W on Ga's site with added H near the interface of amorphous Al2O3 on β-Ga2O3(-201), 7.0 Å into the β-Ga2O3 from interface 1 by r²SCAN (remark: one site in one model; not checked against measurements) → detachment energy of hydrogen as a free atom, with the charge state staying at 0 1.39 eV
alpha-Al2O3 (R-3c), Ga on Al's site next to a vacancy of O, net spin 0 μB at charge +2 and 1 μB at charge +1, in a metastable form at charge +2 by r²SCAN (remark: one charge is never the lowest (negative U); such energies were too low in their lab check) → Eem^vert (e⁻ capture, initial q = +2) 3.29 eV, vertical photoionization energy for electron emission from charge state +1 6.35 eV, vertical luminescence energy for valence-band hole capture, initial defect charge +1 0.80 eV, E_abs for hole photoemission to the valence band from q = +2 (vertical) 3.86 eV
oxidation of the Si-Si bond of SiH2-Si by H2O2 with F⁻ in water, on an edge of a ten-atom silicon cage capped with H as on a (100) face (cluster model), 3 further explicit waters, etchant at 1 mol/L, its parts already together, multistep oxidation by ωB97M-V/SMD//B3LYP-D4 (remark: this method missed its lab check) → electronic energy of the reactant complex relative to the isolated reactants -24.9 kJ mol⁻¹, electronic energy of the first transition structure (Si–O formation accompanied by 2 H transfers) measured from the reactants at infinite separation 37.7 kJ mol⁻¹, electronic energy of the adduct intermediate relative to the separated reactants 20.1 kJ mol⁻¹, second-TS electronic energy referenced to the separated reactants, Si-O forms, Si-Si breaks, O-O breaks and H transfer 48.4 kJ mol⁻¹, Eel(product complex) − Eel(separated reactants) -517.1 kJ mol⁻¹
a-SiO2 with 4.1 F atoms/nm², etch step (*O)2SiF2 + FNO(g) → (*O)SiF3 + *ONO (FNO breaking the Si-O back bond; once the site has reacted with 1 HF), at the Si that starts bonded to F at 1.56, F at 1.57, O at 1.60 and O at 1.60 Å, whose 1.60 Å bond breaks, 1.45 nm² cell by r²SCAN+rVV10 (remark: one edge is a state of the slab's back; one patch of a glass that a learned potential made; one site of one small amorphous model; the surface is metastable, as it has a lower form) → highest occupied orbital energy of the initial slab on the absolute vacuum scale -8.84 eV, energy of the lowest unoccupied state of the initial slab, referenced to vacuum -2.33 eV
amorphous In-Zn mixed oxide with a molar In-to-Zn ratio of 5:1, In atom (bonded to 5 O at 2.05 to 2.20 Å), defect-free, quenched sample 3 by HSE06 on r²SCAN geometries (remark: such values missed their lab check, which had only other elements; a learned potential made the glass; the sign means little, as η is near 1) → nuclear quadrupole interaction constant C_Q(¹¹⁵In) 164 MHz
monoclinic zirconium(IV) oxide, La–Nb defect pair (La_Zr–Nb_Zr), charge -1, spin 1/2, about C1 symmetry, nucleus: Zr with 7 O at 2.06 to 2.27 Å, 3.4 Å from the atom with the most spin by r²SCAN on HSE06 geometries (remark: not checked against measurements) → ⁹¹Zr quadrupole coupling constant CQ -23.3 MHz
4H-carborundum (P6_3mc, no. 186), Ti–vacancy defect pair (Ti_Si–Va_Si), on the hexagonal site of Si and the quasi-cubic site of Si, net spin 3 μB at charge -1 and 2 μB at charge -2 by HSE (remark: the same atoms are lower as another defect; the spin is unsure; such values missed their lab check) → ΔE_rel at q = -1, initial geometry q = -2 0.34 eV, SHR in charge state -1, from the geometry of charge state -2 5.8, effective phonon frequency ħΩ for charge state -1 in the -1/-2 configuration coordinate diagram 50 meV, ΔE_rel at q = -2, initial geometry q = -1 0.28 eV, SHR in charge state -2, from the geometry of charge state -1 4.8, effective phonon frequency ħΩ for charge state -2 in the -1/-2 configuration coordinate diagram 48 meV
cassiterite (tin(IV) oxide), Al–In defect pair (Al_Sn–In_Sn), in its lowest form at each charge by HSE (remark: the pair may not be bound; not checked against measurements) → E_f(strained) − E_f(unstrained) for q = -2 at EF = E_VBM, hydrostatic ΔV/V0 = -1.5% -44 meV, E_f(strained) − E_f(unstrained) for q = -2 at EF = E_VBM, hydrostatic ΔV/V0 = +1.5% 34 meV, ΔE_form (-2% biaxial strain, (001) plane, q = -2, EF at VBM) -19 meV, ΔE_form (+2% biaxial strain, (001) plane, q = -2, EF at VBM) -22 meV, strain-induced shift in formation energy for charge state q = -2 with EF at the valence band maximum, uniaxial stress along [100], ε = -1% 4 meV, strain-induced shift in formation energy for charge state q = -2 with EF at the valence band maximum, uniaxial stress along [100], ε = +1% 5 meV